{"formula": "Cd₅Se₂Te₃", "sg": "R3m", "xc": "PBE", "lattice constant a [Å]": 4.566, "lattice constant c [Å]": 55.84}
{"formula": "CaZn5", "sg": "P6/mmm", "xc": "PBEsol", "remark": "doubtful", "density of states within about 0.4 eV of the Fermi level [states/eV per atom]": 0.340}
{"formula": "BiSb₃S₃Te₃", "case": "2D slab", "xc": "PBE", "lattice constant a [Å]": 4.150, "lattice constant b [Å]": 7.184, "height between the outermost atoms [Å]": 7.182}
{"formula": "Mo₂Ta₂S₇Se", "sg": "P3m1", "case": "P-for-S substitution (site 7 of 7), 1 of 21 replaced", "xc": "LDA", "density of states within about 0.4 eV of the Fermi level [states/eV per atom]": 0.356}
{"formula": "(101̄0) wurtzite zinc oxide surface", "sg": "P6₃mc", "case": "d_slab = 11.2 Å", "xc": "PBEsol", "surface energy [J/m²]": 1.00}
{"formula": "(100) CaFe₂PAs surface", "sg": "I4mm", "case": "d_slab = 7.8 Å", "xc": "LDA", "remark": "doubtful: it includes the strain energy of another functional's geometry", "surface energy [J/m²]": 1.99}
{"formula": "ZnCdHg₂S₃Se", "sg": "Pmm2", "xc": "LDA", "bulk modulus [GPa]": 67}
{"formula": "lithium", "case": "film with its surfaces parallel to the (110) planes, thickness ≈ 7 Å, Ag substituted for the outermost Li", "xc": "r2SCAN", "work function [eV]": 3.97}
{"formula": "tetrataenite (NiFe)", "case": "(101) slab, d_slab = 8.2 Å", "xc": "PBE", "mean distance to the nearest neighbour [Å]": 2.476, "distance between the film's outermost nuclei [Å]": 6.143, "shortest distance between two atoms [Å]": 2.472}
{"formula": "Ge3BrI5", "sg": "P3m1", "case": "In substituting for Ge (site 2 of 3), 16.7% In", "xc": "HSEsol", "theoretical widest gap near the Fermi level [eV]": 0.202, "theoretical gap between filled and empty levels [eV]": 0.000, "largest spin moment on one atom [μB]": 0.365}
{"formula": "RuNiAl₄", "sg": "R3̄m", "xc": "PET-OMat-S (machine-learned potential)", "energy of formation [eV per atom]": -0.38}
{"formula": "Sn₃Si₄Ge", "sg": "R3", "xc": "LDA", "density of states within about 0.4 eV of the Fermi level [states/eV per atom]": 0.259}
{"formula": "(112̄0) ScInN₂ surface", "sg": "R3̄m", "case": "d_slab = 6.5 Å", "xc": "PBEsol", "ionization potential [eV]": 4.36}
{"formula": "AuGa", "case": "film with its surfaces parallel to the (001) planes, approximately 9 Å thick", "xc": "PBEsol", "remark": "doubtful", "density of states within about 0.2 eV of the Fermi level [states/eV per atom]": 0.382}
{"formula": "In₃GaTe₄", "sg": "Pm", "case": "2D slab, 2 monolayers", "xc": "PBE+D3(BJ)", "theoretical smallest direct gap [eV]": 0.969}
{"formula": "Ge₈Te₅Se₃", "case": "2D slab", "xc": "LDA", "ionization potential [eV]": 4.27}
{"formula": "wurtzite zinc selenide", "sg": "P6₃mc", "xc": "HSE06+D3(BJ)", "theoretical band gap [eV]": 2.34, "measured": "band gap 2.8 eV (wurtzite, 0 K, direct)"}
{"formula": "matlockite-type BaFBr", "sg": "P4/nmm", "case": "neutral F vacancy, 24-atom cell", "xc": "PBE", "largest spin moment on one atom [μB]": 0.284}
{"formula": "BN", "sg": "F-43m", "case": "(110) surface, 9.0 Å film", "xc": "r2SCAN", "ionization potential [eV]": 6.91}
{"formula": "nickel monoaluminide", "sg": "R3̄m", "xc": "MACE-MPA-0 (machine-learned potential)", "energy of formation [eV per atom]": -0.41, "measured": "NiAl (B2, Pm-3m): formation enthalpy -120 kJ/mol"}
{"formula": "Ba₃CaF₄Cl₄", "sg": "I4mm", "xc": "PBE", "highest zone-centre vibration of the computed cell [cm⁻¹]": 317.0, "energy of mixing from CaFCl and BaFCl in the P4/nmm structure [meV/atom]": 20.69}
{"formula": "(111) Mg₃Cd surface", "sg": "Pm3̄m", "case": "d_slab = 10.0 Å", "xc": "PBE", "density of states within about 0.2 eV of the Fermi level [states/eV per atom]": 0.457}
{"formula": "ScIn₃Te₄", "case": "film with its surfaces parallel to the (100) planes, thickness ≈ 8 Å, S substituted for the outermost Te", "xc": "HSE06", "theoretical band gap [eV]": 1.29}
{"formula": "Mg3ZnGe2O8", "sg": "P-3m1", "xc": "PBEsol", "energy of formation [eV per atom]": -2.16}